## orthorhombic La3Sc(100) surface [#44], d_slab = 7.2 Å
r2SCAN+D3(BJ)-ATM results
electronic DOS in a window of about ±0.2 eV centered on the Fermi energy: 1.514 states/eV per atom

## orthorhombic Fe3Pd(010) surface [#65], d_slab = 8.4 Å
WC results
electronic DOS in a window of about ±0.2 eV centered on the Fermi energy: 0.788 states/eV per atom
spin polarization around the Fermi energy: -57.39 %
maximum local spin moment: 2.957 μ_B

## TiFe, (110) film, about 12 Å thick
WC results
electronic DOS in a window of about ±0.2 eV centered on the Fermi energy: 0.691 states/eV per atom

## trigonal Co2NiSi6 [#164]
LDA results
electronic DOS in a window of about ±0.2 eV centered on the Fermi energy: 0.233 states/eV per atom

## monoclinic Ni3Sn3Bi(010) surface [#8], d_slab = 10.2 Å
r2SCAN results
electronic DOS in a window of about ±0.2 eV centered on the Fermi energy: 0.552 states/eV per atom

## HfAl, (11-20) thin film, thickness ≈ 8 Å, Mn substituted for the outermost Al
r2SCAN results
remark: doubtful
electronic DOS in a window of about ±0.2 eV centered on the Fermi energy: 0.688 states/eV per atom

## NiRu [P4/mmm], (110) surface, 5.4 Å film
RPBE results
remark: doubtful
electronic DOS in a window of about ±0.2 eV centered on the Fermi energy: 1.604 states/eV per atom

## MoP2 [C2/m], (100) surface, 3.7 Å film
PBE results
electronic DOS in a window of about ±0.2 eV centered on the Fermi energy: 0.655 states/eV per atom

## tetragonal BaMn2P2(101) surface [#139], d_slab = 10.8 Å
vdW-DF-C09 results
electronic DOS in a window of about ±0.2 eV centered on the Fermi energy: 0.700 states/eV per atom
spin polarization around the Fermi energy: -42.10 %
maximum local spin moment: 2.862 μ_B

## Al3In [I4/mmm], (100) surface, 10.5 Å film
PBEsol results
electronic DOS in a window of about ±0.2 eV centered on the Fermi energy: 0.456 states/eV per atom

## tetragonal LaFeSi(101) surface [#129], d_slab = 10.5 Å
PBE results
remark: doubtful
electronic DOS in a window of about ±0.2 eV centered on the Fermi energy: 0.945 states/eV per atom

## cubic Au3Cd(111) surface [#221], d_slab = 9.7 Å
WC results
remark: doubtful
electronic DOS in a window of about ±0.2 eV centered on the Fermi energy: 0.293 states/eV per atom

## NbZn3, (111) thin film, thickness ≈ 9 Å, Ag substituted for the outermost Zn
PBE results
electronic DOS in a window of about ±0.2 eV centered on the Fermi energy: 0.821 states/eV per atom

## α-WP2(100) surface, d_slab = 14.8 Å
PBEsol results
electronic DOS in a window of about ±0.2 eV centered on the Fermi energy: 0.413 states/eV per atom

## cubic TiC(001) surface, d_slab = 13.0 Å
PBEsol results
electronic DOS in a window of about ±0.2 eV centered on the Fermi energy: 0.147 states/eV per atom

## cubic TaW [#221]
LDA results
electronic DOS in a window of about ±0.2 eV centered on the Fermi energy: 0.707 states/eV per atom
mean Fermi velocity ⟨v_F⟩: 6.973 10⁵ m/s

## orthorhombic W2GeSi3(010) surface [#38], d_slab = 4.6 Å
PBE results
remark: doubtful
electronic DOS in a window of about ±0.2 eV centered on the Fermi energy: 0.786 states/eV per atom

## tetragonal Mn2SeTe [#99], 2D form, 3 monolayers
LDA results
electronic DOS in a window of about ±0.2 eV centered on the Fermi energy: 0.665 states/eV per atom
spin polarization around the Fermi energy: 47.55 %
maximum local spin moment: 1.587 μ_B

## orthorhombic RuNbO4(100) surface [#65], d_slab = 9.7 Å
PBE results
electronic DOS in a window of about ±0.2 eV centered on the Fermi energy: 0.788 states/eV per atom

## tetragonal SrAu2As2 [#129]
PBE results
electronic DOS in a window of about ±0.2 eV centered on the Fermi energy: 0.369 states/eV per atom

## B2 MnPd [Pm-3m], (110) surface, 8.7 Å film
LDA (VWN) results
remark: not the ground state
electronic DOS in a window of about ±0.2 eV centered on the Fermi energy: 0.573 states/eV per atom
spin polarization around the Fermi energy: -43.80 %
maximum local spin moment: 3.968 μ_B

## Ru [Fm-3m]
AM05 results
electronic DOS in a window of about ±0.2 eV centered on the Fermi energy: 1.112 states/eV per atom
mean Fermi velocity ⟨v_F⟩: 6.599 10⁵ m/s

## monoclinic PdNiSi2(001) surface [#11], d_slab = 5.9 Å
PBE results
electronic DOS in a window of about ±0.2 eV centered on the Fermi energy: 0.544 states/eV per atom

## rhombohedral Hf2Zr2N3(11-20) surface [#160], d_slab = 4.8 Å
PBE results
electronic DOS in a window of about ±0.2 eV centered on the Fermi energy: 0.776 states/eV per atom

## trigonal Co2PtSi6(10-10) surface [#164], d_slab = 13.2 Å
PBEsol results
remark: doubtful
electronic DOS in a window of about ±0.2 eV centered on the Fermi energy: 0.391 states/eV per atom

## tetragonal CrAu4(110) surface [#87], d_slab = 13.8 Å
PBE results
electronic DOS in a window of about ±0.2 eV centered on the Fermi energy: 0.470 states/eV per atom
spin polarization around the Fermi energy: 32.73 %
maximum local spin moment: 3.408 μ_B

## tetragonal Zr2TaC2N(001) surface [#139], d_slab = 20.5 Å
LDA (VWN) results
electronic DOS in a window of about ±0.2 eV centered on the Fermi energy: 0.288 states/eV per atom

## trigonal ZrSeTe [#156]
vdW-DF-C09 results
electronic DOS in a window of about ±0.2 eV centered on the Fermi energy: 0.225 states/eV per atom
mean Fermi velocity ⟨v_F⟩: 4.017 10⁵ m/s

## tetragonal Fe2CoPd(110) surface [#123], d_slab = 7.6 Å
revPBE results
electronic DOS in a window of about ±0.2 eV centered on the Fermi energy: 0.868 states/eV per atom
maximum local spin moment: 2.997 μ_B

## TiSi2, (001) thin film, thickness ≈ 7 Å, Al substituted for the outermost Si
PBE+rVV10L results
electronic DOS in a window of about ±0.2 eV centered on the Fermi energy: 0.825 states/eV per atom

## monoclinic Ni3In2Bi2(110) surface [#12], d_slab = 4.0 Å
r2SCAN results
electronic DOS in a window of about ±0.2 eV centered on the Fermi energy: 0.614 states/eV per atom

## Cs, (110) film, about 8 Å thick, with Cd for the outermost Cs
PBE+SOC results
electronic DOS in a window of about ±0.2 eV centered on the Fermi energy: 0.715 states/eV per atom